Computed values

With PBEsol, we obtain for Co4BC (space group I422, no. 97) (remark: doubtful) a total magnetic moment per atom of 0.66 Bohr magnetons per atom.